Computed values

Crystal & Case & Functional & Remark & s-projected atomic spin population (PAW sphere) [electrons] & p-orbital spin population in the atom's PAW sphere [electrons] & l = 2 spin population in the atom's PAW augmentation sphere [electrons] \\
\hline
amorphous Ga-Zn-O with Ga:Zn = 5:1 & Ga atom (neighbours O at 1.86, 1.92, 1.92, 1.94 and 2.03 Å; nearest metal Ga at 2.83 Å; 7.41 Å from the defect) at an O vacancy (charge +1; the missing O was bonded to 4 Ga; nearest metals Ga at 1.8 Å, Ga at 2.0 Å, Ga at 2.2 Å, Ga at 2.4 Å and Ga at 3.0 Å) & r2SCAN meta-GGA & a learned potential made the glass; this form is never the stable one in HSE06 & 0.004 & 0.002 & 0.001 \\